Simulation summary

crystal & symmetry & case & method & remark & result \\
\hline
CsTlOF$_{2}$ & No. 36 & - & hybrid DFT (HSE06) & - & computed band gap 3.66 eV \\
BaSbO$_{2}$Cl & No. 63 & - & DFT (PBE) & - & theoretical density 4.98 g/cm³; E$_{hull}$ (compound itself excluded from the hull) -50 meV per atom; atomization energy per atom 4.55 eV atom⁻¹ \\
Na4HgBi2 & R-3m & - & DFT (PBE) & - & volume 36.9 Å³ per atom \\
RbAgO$_{2}$ & No. 63 & - & DFT (r2SCAN) & - & total magnetic moment per atom 0.00 μ_B/atom \\
Tl2HgO2 & C2/m & - & r2SCAN+rVV10 & - & theoretical density 9.20 g/cm³; E$_{hull}$ (compound itself excluded from the hull) 34 meV per atom; atomization energy per atom 2.81 eV atom⁻¹ \\
BeSi4As2 & I41/amd & - & diffusion Monte Carlo on cohesion (with LDA's fixed nodes) & - & E$_{coh}$ (DMC) 4.13 eV atom⁻¹ \\
LaZrF$_{7}$ & No. 63 & - & PBE0 & - & ΔE$_{f}$ -4.10 eV atom⁻¹ \\
Mg5O4F2 & P-3m1 & - & r2SCAN+rVV10 & - & theoretical density 3.46 g/cm³; E$_{hull}$ (compound itself excluded from the hull) 39 meV per atom; atomization energy per atom 5.24 eV atom⁻¹ \\
SrMgN$_{2}$ & No. 194 & - & DFT (r2SCAN) & - & total magnetic moment per atom 0.00 μ_B/atom \\
NiVO4 & C2/c & element: Ni & PBEsol+U+V (U and V by linear response) & - & PBEsol+U+V max. site moment 1.30 Bohr magnetons \\
Fe$_{7}$ZnC & No. 119 & - & DFT (PBE) & - & highest magnetic moment on any atom 2.78 Bohr magnetons; μ_0M_s 1.77 T; magnitude of the spin polarization at the Fermi level 42 %; E(lowest non-FM order) − E(FM) 108 meV per magnetic atom \\
W$_{2}$Pt$_{6}$In$_{2}$P & No. 123 & - & DFT (r2SCAN) & - & ΔE$_{f}$ -0.03 eV atom⁻¹ \\
Mg$_{2}$BN$_{2}$Cl & No. 15 & - & hybrid DFT (HSE06) & - & computed band gap 4.75 eV \\
defect chalcopyrite HgGa2Se4 & I-4 & - & DD-r2SCANH with spin-orbit coupling & - & DD-r²SCANH direct–fundamental gap difference E$_{g}$,dir − E$_{g}$ 0.00 eV \\
VCr$_{4}$ & No. 139 & - & DFT (PBE) & - & volume 11.9 Å³ per atom \\
SnP$_{2}$Se$_{2}$S$_{4}$ & No. 1 & gap: HSE06, wavelength: 589, thickness: 500 & an independent-particle absorption spectrum (r2SCAN, shifted to HSE06's gap) & - & computed absorption onset relative to the band gap 0.30 eV; polarization anisotropy of the absorption onset 0.11 eV; abs. coeff. (589 nm) 5.33 per μm; theoretical maximum solar cell efficiency for a film 500 nm thick 20.3 %; real part of the complex refractive index at 589 nm 3.26; birefringence (λ = 589 nm) 0.516 \\
Sm$_{8}$Ag$_{31}$In$_{9}$ & No. 160 & - & DFT (r2SCAN) & - & ΔE$_{f}$ -0.26 eV atom⁻¹ \\
Sr$_{3}$Cr$_{2}$Re$_{2}$O$_{12}$ & No. 160 & - & DFT (r2SCAN) & - & theoretical density 6.73 g/cm³; atomization energy per atom 5.72 eV atom⁻¹; electronic DOS g(E$_{F}$) 0.202 per eV per atom \\
Ag$_{3}$Fe$_{2}$O$_{5}$ & No. 12 & - & r2SCAN+U & the magnetic order is undecided & total magnetic moment per atom 0.00 μ_B/atom \\
CsCd4Sb3 & P4/mmm & - & r2SCAN+rVV10 & - & volume 31.7 Å³ per atom \\
Cs4Tl3Fe2F11 & I4/mmm & - & r2SCAN+U & - & highest magnetic moment on any atom 3.42 Bohr magnetons; μ_0M_s 0.00 T; E(lowest non-FM order) − E(FM) -30 meV per magnetic atom \\
Ba$_{2}$ZnH$_{6}$ & No. 5 & - & DFT (r2SCAN) & - & ΔE$_{f}$ -0.45 eV atom⁻¹ \\
Y$_{2}$CI$_{2}$ & No. 164 & - & r2SCAN+D4 & - & total magnetic moment per atom 0.00 μ_B/atom \\
Sr2Cd3I10 & C2/m & - & HSE06+D3 & - & total magnetic moment per atom 0.00 μ_B/atom \\
Na3NiF6 & P21/m & - & r2SCAN+U & - & highest magnetic moment on any atom 0.92 Bohr magnetons; μ_0M_s 0.00 T; E(lowest non-FM order) − E(FM) -33.8 meV per magnetic atom \\
Li$_{3}$SnBi$_{2}$ & No. 141 & - & DFT (r2SCAN) & - & theoretical density 6.52 g/cm³; E$_{hull}$ (compound itself excluded from the hull) 69 meV per atom; atomization energy per atom 2.45 eV atom⁻¹; electronic DOS g(E$_{F}$) 0.37 per eV per atom \\
ordered CoIn$_{0.2}$Ga$_{0.8}$ & No. 166 & - & DFT (r2SCAN) & - & volume 12.4 Å³ per atom \\
Ti$_{3}$Re$_{4}$Ni$_{2}$ & No. 139 & - & DFT (r2SCAN) & - & total magnetic moment per atom 0.00 μ_B/atom \\
Rb3MnFeSe4 & Cmm2 & - & DFT (r2SCAN) & - & theoretical density 3.78 g/cm³; E$_{hull}$ (compound itself excluded from the hull) 18 meV per atom; atomization energy per atom 3.37 eV atom⁻¹ \\
RbCu$_{3}$O$_{4}$ & No. 123 & - & hybrid DFT (HSE06) & - & computed minimum direct band gap 2.93 eV \\
Mn$_{2}$Co$_{3}$Ni$_{9}$P$_{7}$ & No. 174 & - & DFT (r2SCAN) & - & ΔE$_{f}$ -0.53 eV atom⁻¹ \\
NiZr2S4 & Cm & - & DFT (r2SCAN) & - & shear modulus 45 GPa; modulus of elasticity 113 GPa \\